Simulation summary

tetragonal La₅Mg₄Ca (110) surface (#123), 11.1 Å thick
functional: r²SCAN
surface energy: 0.79 J/m²